With DD-PBE0 + transition-state theory with r2SCAN prefactors, we obtain for hydrogen interstitial (H_i) in a-In-Ga-Zn-O with In:Ga:Zn = 2:3:1 (174-atom supercell, sample 2) (remark: a learned potential made the glass; the activation energy is too high, to judge by measurements) a log10 of the defect's diffusivity in cm²/s (charge +1, at 100 °C) of -21.3, a log10 of the defect's diffusivity in cm²/s (charge +1, at 200 °C) of -17.1, a log10 of the defect's diffusivity in cm²/s (charge +1, at 300 °C) of -14.4 and a log10 of the defect's diffusivity in cm²/s (charge +1, at 400 °C) of -12.5.

Calculations on the gas-phase dissociative ionization e⁻ + Ta(NtBu)Br2 → Ta(NtBu)Br⁺ + Br + 2 e⁻ with r2SCAN-D4//ωB97X-D3(BJ) (remark: not checked against measurements) yield a thermochemical threshold energy at 0 K of 11.53 eV.